DFT results

[rev-vdW-DF2//r2SCAN+rVV10] SiH2(NEt2)2 adsorbed on a free monolayer of WS2, not dissociated, surface concentration 0.72E14 cm-2 (remark: not checked against measurements): adsorption energy E_ads (negative = exothermic) = -0.66 eV
[r2SCAN+rVV10//rev-vdW-DF2] BH2I adsorbate on Mo(111) (remark: the same calculation in rev-vdW-DF2 missed its lab check; some starts fell apart, so it may be short-lived): E_ads (negative if bound) = -0.72 eV, formation energy referenced to gas-phase BH3, HI and H2 = -1.42 eV